Pb2SiGe3 [P3m1], +2% biaxial strain in the (0001) plane / DFT (PBE) / average volume per atom 30.1 Å^3/atom